Computed values

Mg₂AgAu [Fm-3m] by r²SCAN -> interband ε2 (3 eV) 3.5, interband ε2 (5 eV) 3.9
Ni2As [Cmc21] by r²SCAN -> interband ε2 (0.5 eV) 64, interband ε2 (0.75 eV) 46, interband ε2 (1 eV) 43, interband ε2 (1.25 eV) 41, interband ε2 (1.5 eV) 31, interband ε2 (2 eV) 22
MgPdPt₂B [P4/mmm] by r²SCAN -> interband ε2 (3 eV) 8.6, interband ε2 (5 eV) 5.8
Sc₄PdGa₃ [Pmm2] by r²SCAN -> interband ε2 (3 eV) 9.7, interband ε2 (5 eV) 9.3
YMgAuZn [F-43m] by r²SCAN -> interband ε2 (3 eV) 12, interband ε2 (5 eV) 5.9
CuGeAs2 [I-42d] by r²SCAN -> interband ε2 (3 eV) 8.8, interband ε2 (5 eV) 11
Nb₂CSe₂ [R-3m] by r2SCAN+rVV10 -> interband ε2 (3 eV) 14, interband ε2 (5 eV) 9.5
LiBaIn [I4/mmm] by r²SCAN -> interband ε2 (0.5 eV) 16, interband ε2 (0.75 eV) 9.7, interband ε2 (1 eV) 18, interband ε2 (1.25 eV) 31, interband ε2 (1.5 eV) 18, interband ε2 (2 eV) 20
Ca₆Ag₅Sn [Immm] by r²SCAN -> interband ε2 (3 eV) 5.5, interband ε2 (5 eV) 3.8
ordered Ta₀.₇₅Nb₀.₂₅S₂ [R-3m] by r2SCAN+rVV10 -> interband ε2 (0.5 eV) 0.68, interband ε2 (0.75 eV) 0.77, interband ε2 (1 eV) 7.7, interband ε2 (1.25 eV) 9.4, interband ε2 (1.5 eV) 8.9, interband ε2 (2 eV) 6.1
TiMnCu₄In₂ [P4/mmm] by r²SCAN -> interband ε2 (0.5 eV) 34, interband ε2 (0.75 eV) 23, interband ε2 (1 eV) 21, interband ε2 (1.25 eV) 24, interband ε2 (1.5 eV) 23, interband ε2 (2 eV) 16
Ta₂V₃Co [R-3m] by r²SCAN -> interband ε2 (0.5 eV) 74, interband ε2 (0.75 eV) 48, interband ε2 (1 eV) 35, interband ε2 (1.25 eV) 36, interband ε2 (1.5 eV) 37, interband ε2 (2 eV) 37
CuIn₃ [P2₁/m] by r²SCAN -> interband ε2 (3 eV) 6.2, interband ε2 (5 eV) 2.4
PtZn₂Ga [P6₃/mmc] by r²SCAN -> interband ε2 (0.5 eV) 32, interband ε2 (0.75 eV) 19, interband ε2 (1 eV) 11, interband ε2 (1.25 eV) 5.9, interband ε2 (1.5 eV) 7.0, interband ε2 (2 eV) 15
Ag5In6 [C2/m] by r²SCAN -> interband ε2 (3 eV) 6.0, interband ε2 (5 eV) 2.5
La₂Pd₄Zn₅ [Fmmm] by r²SCAN -> interband ε2 (0.5 eV) 99, interband ε2 (0.75 eV) 48, interband ε2 (1 eV) 36, interband ε2 (1.25 eV) 29, interband ε2 (1.5 eV) 23, interband ε2 (2 eV) 13
Ru₅AlGe₄ [P4/mmm] by r²SCAN -> interband ε2 (0.5 eV) 28, interband ε2 (0.75 eV) 11, interband ε2 (1 eV) 8.8, interband ε2 (1.25 eV) 12, interband ε2 (1.5 eV) 12, interband ε2 (2 eV) 13
LaIrC [P4₂/mmc] by r²SCAN -> interband ε2 (3 eV) 9.9, interband ε2 (5 eV) 6.0
Nb4SnC2Sb [P-6m2] by r²SCAN -> interband ε2 (0.5 eV) 56, interband ε2 (0.75 eV) 42, interband ε2 (1 eV) 43, interband ε2 (1.25 eV) 34, interband ε2 (1.5 eV) 29, interband ε2 (2 eV) 19
InZrS2 [P-3m1] by r²SCAN -> interband ε2 (3 eV) 9.3, interband ε2 (5 eV) 7.9
Ti₅SiB₂ [I4/mcm] by r²SCAN -> interband ε2 (0.5 eV) 60, interband ε2 (0.75 eV) 40, interband ε2 (1 eV) 27, interband ε2 (1.25 eV) 21, interband ε2 (1.5 eV) 20, interband ε2 (2 eV) 21
YMg₂Cu₃ [P6₃/mmc] by r²SCAN -> interband ε2 (3 eV) 10, interband ε2 (5 eV) 4.3
La3Ga3Ge2 [Cmcm] by r²SCAN -> interband ε2 (0.5 eV) 50, interband ε2 (0.75 eV) 41, interband ε2 (1 eV) 27, interband ε2 (1.25 eV) 21, interband ε2 (1.5 eV) 17, interband ε2 (2 eV) 17
PtAgBi [F-43m] by r²SCAN -> interband ε2 (3 eV) 18, interband ε2 (5 eV) 5.6